DFT results

Cu3AuBe4 (R3, rhombohedral) | r²SCAN | crystal density: 8.29 g/cc | decomposition energy (negative if stable): 77 meV atom⁻¹ | E_coh: 3.84 eV atom⁻¹ | density of states at the Fermi energy: 0.26 per eV per atom
HfZrAl5Si (Pmma, orthorhombic) | r²SCAN | magnetic moment per atom: 0.0 μB/atom
KNa3Ta4Si8O28(001) slab (P1, triclinic) | r²SCAN | surface energy σ: 1.0 J/m^2
ScTi2W3C6 (R3m, rhombohedral) | r²SCAN | enthalpy of formation: -0.5 eV atom⁻¹
half-Heusler TiNiGe (F-43m, cubic) | HSE06 with spin-orbit coupling where it matters, at 300 K | conduction-band DOS effective mass from HSE06: 1.79 m0
Sr3SnSe2S2 (Cm, monoclinic) | G₀W₀@r²SCAN (with r²SCAN's spin-orbit coupling added) | computed minimum direct band gap (G0W0+SOC): 1.44 eV | computed ΔEg (direct minus fundamental, SOC-corrected G0W0): 0.00 eV
Ta6C3N (R-3, rhombohedral) | r²SCAN | volume per atom: 13 A^3/atom
NaCaGa3P4 (Pmm2, orthorhombic) | r²SCAN | magnetic moment per atom: 0.0 μB/atom